DFT results

Crystal  Space group  System  Theory  Remark  Substitution energy [eV]
Y4Pd2Ag  R-3m  Co substituting for Pd, 1 in 8  hybrid DFT (HSE06)  -  2.28
Pt5Se8Te2  P-1, No. 2  Cl_{Se} (site 1 of 4), on 1 of 16 sublattice sites  SevenNet-l3i5 (machine-learned potential)  doubtful: it includes the strain energy of another functional's geometry  0.16
chalcopyrite ZnSnAs2  I-42d  Ni substituting for Sn, 1 in 8  rMS-RPBEl  doubtful: it includes the strain energy of another functional's geometry  1.40
TaMo3S4Se4  P1  As substituting for Se (site 3 of 4), 1 in 8  DFT (LDA)  doubtful: it includes the strain energy of another functional's geometry  1.48
wolframite-type nickel tungsten oxide  -  Li_{Ni}, on 1 of 4 sublattice sites  hybrid DFT (HSE06)  not the ground state  1.23
tantalum disilicide  P3_112, No. 151  W_{Si}, on 1 of 18 sublattice sites  SevenNet-l3i5 (machine-learned potential)  -  1.55
Sb8Se3  C2/m, No. 12  S_{Se} (3-fold site), on 1 of 9 sublattice sites  PET-OMat-S (machine-learned potential)  doubtful: it includes the strain energy of another functional's geometry  0.17
As4CdMgSn2  I-4, No. 82  Au_{Cd}, on 1 of 8 sublattice sites  DFT (r2SCAN)  -  1.35
CsFH  C2/m, No. 12  Cl_{F}, on 1 of 8 sublattice sites  SevenNet-l3i5 (machine-learned potential)  -  1.53
Al3As2InP2  P1, No. 1  Si_{P} (next to 3 Al and 1 In), on 1 of 12 sublattice sites  PET-OMat-S (machine-learned potential)  -  1.71
HgZn4SeTe4  R3m  Al substituting for Hg, 1 in 4  DFT (LDA)  doubtful: it includes the strain energy of another functional's geometry  -0.11
YCu2Al3  P6/mmm  Hf substituting for Y, 1 in 6  PET-OMAD-S (machine-learned potential)  -  1.19
In4N2PSb  Amm2  Ru substituting for Sb, 1 in 4  hybrid DFT (HSE06)  -  -0.20
calcium difluoride  Fm-3m, No. 225  Zn_{Ca}, on 1 of 8 sublattice sites  mBEEF  doubtful: it includes the strain energy of another functional's geometry  5.87
orthorhombic silicon diarsenide  -  In_{Si} (site 1 of 2), on 1 of 16 sublattice sites  r²SCAN+D4  doubtful: it includes the strain energy of another functional's geometry  0.86
6R-tantalum(IV) selenide  -  Ge_{Se} (site 1 of 4), on 1 of 16 sublattice sites  r²SCAN+D3(BJ)  doubtful: the cells may differ in a second way, such as a distortion that only some of them made, so their differences needn't come from the stated change  2.38
Al3As2P  Pm, No. 6  Sb_{P} (site 1 of 2), on 1 of 8 sublattice sites  hybrid DFT (HSE06)  doubtful: it includes the strain energy of another functional's geometry  1.16
CsPbBr3  Cmcm  Se substituting for Br (4-fold site), 1 in 18  r²SCAN+rVV10  doubtful  2.57
As2Ga2In5P5  Imm2, No. 44  Te_{As} (next to 4 In), on 1 of 4 sublattice sites  r²SCAN+SOC  doubtful: it includes the strain energy of another functional's geometry  1.08
I6Li2Te  -  Sb_{Te} in a sheet, on 1 of 7 sublattice sites  PBEsol+D3  doubtful: it includes the strain energy of another functional's geometry  -0.13
NiAs-type ScTe  P63/mmc  Hf substituting for Sc, 1 in 24  r²SCAN+SOC  doubtful: it includes the strain energy of another functional's geometry  1.80
Cd3PbSSe3  Pmm2, No. 25  Sb_{Pb}, on 1 of 4 sublattice sites  DFT (LDA)  doubtful: it includes the strain energy of another functional's geometry  1.14
tetragonal rutile tin(IV) oxide  -  Ta_{Sn}, on 1 of 8 sublattice sites  hybrid DFT (HSE06)  -  -2.73
Zr6CuTe2  P31m  S substituting for Te, 1 in 12  PET-OMat-S (machine-learned potential)  -  -0.54